YSc2Mg2(110) in Cmcm by r²SCAN -> specific surface energy 1.1 J/m^2
C6O2N4F6 in P21/c by HSE06 -> computed band-gap energy 5.5 eV
LiInS2 in Pna21 by HSE06 with spin-orbit coupling -> minimum direct gap minus fundamental gap from HSE06 with spin-orbit coupling 0.00 eV, spin–orbit lowering of the HSE06 gap E_g 0.03 eV
SrRh3P2(11-3) in C2/m by PBEsol -> work function Φ 3.8 eV
pyrochlore Gd2Sn2O7(211) by r²SCAN (remark: with the H2O and NH3 split) -> E_ads(H2O) − E_ads(NH3) on a metal or metalloid ion -0.20 eV
Ti5NbC3 in C2/m by r²SCAN -> net magnetization 0.0 μB per atom
monoclinic CuNb2O6 in P21/c by HSE06 (on a learned potential's structures, which DFT didn't relax again where its forces were small, with any size correction from that potential's own relaxations, and in HSE06's lattice) (remark: here with no correction for the supercell's size) -> V_O hopping barrier E_mig for the easiest percolating pathway at the HSE06 level 0.98 eV
Li4NpO5 in I4/m by r2SCAN+U -> D_calc 5.85 g/cm^3, energy relative to competing phases -30 meV per atom
BaZrN2 in P4/nmm by LDA -> D_calc 6.13 g/cm^3, energy relative to competing phases -93 meV per atom
Zr4GaC3 in P63/mmc by r²SCAN -> net magnetization 0.0 μB per atom
AgAlGeSe4 in I-4 by r²SCAN -> r2SCAN high-frequency relative permittivity 7.02
NbMoB(041) in Cmcm by PBEsol -> specific surface energy 3.4 J/m^2